First-principles data

r2SCAN+D3(BJ) run on NbHgI₄ [C2/m] finished: density of states within about 0.2 eV of the Fermi level = 0.429 states/eV per atom
r2SCAN meta-GGA run on Li₂TlBiI₄Br₂ [P1] finished: density = 4.755 g/cm³, mean distance to the nearest neighbour = 2.906 Å, lattice constant a = 7.375 Å, lattice constant b = 7.383 Å, lattice constant c = 9.017 Å, mean distance from the Li site to its 6 nearest neighbours = 2.963 Å
HSE06 hybrid DFT run on gallium vanadate [C2/m] finished: calculated band gap = 3.90 eV
DFT (PBEsol) run on Sc2InGaN4 [R-3m] finished: volume = 11.1 Å³ per atom